formula; symmetry; functional; result
Y2PoS2; P-3m1; r²SCAN+rVV10; "shortest Y–S bond length 2.69 Å; shortest Y–Po bond length 3.35 Å"
NaClF6; C2/m; DFT (r2SCAN); "shortest Cl–F bond length 1.79 Å; shortest Na–F bond length 2.30 Å"
CsV2AsO8; P-3; DFT (r2SCAN); "shortest V–O bond length 1.61 Å; shortest As–O bond length 1.82 Å; shortest Cs–O bond length 3.15 Å"
Sc4ZnGa; C2/m; DFT (r2SCAN); "shortest Sc–Zn bond length 2.89 Å; shortest Sc–Ga bond length 2.91 Å"
KAu3Te2; P-3m1; r²SCAN+rVV10; "shortest Au–Te bond length 2.64 Å; shortest K–Te bond length 3.60 Å"
Sc5ZrRh6; Cmmm; DFT (r2SCAN); "shortest Sc–Rh bond length 2.78 Å; shortest Zr–Rh bond length 2.78 Å"
SrPdAuSn2; P4/nmm; DFT (r2SCAN); "shortest Pd–Sn bond length 2.63 Å; shortest Au–Sn bond length 2.78 Å; shortest Sr–Sn bond length 3.54 Å"
Cu4S2Cl5; P-1; DFT (r2SCAN); "nearest-neighbour spacing d(S–S) 2.04 Å; shortest Cu–Cl bond length 2.22 Å"